First-principles data

When a surface W atom (bonded to H and 10 W; level with the adsorbate-free surface's top heavy atom; one of 2 alike) beside the adsorbed product of the step SiH4 → SiH3* + H* on clean (110) surface of tungsten (θ = 0.88 nm⁻²) is calculated with r²SCAN+rVV10 (remark: the product may have lower forms), the r(W-H) is 1.93 Å, the minimum bond distance r_min(W–W) is 2.67 Å and the largest bonded W–W distance is 3.18 Å.